Q: What does PBEsol at r²SCAN's lattice give for Ag on Cd's site next to Cl on Te's site in zinc-blende CdTe (F-43m) (charge 0, C3v symmetry)?
A: The mean distance from Cl to 3 Cd neighbours (for the defect's Cl, 64-site cell, one k-point) is 2.757 Å.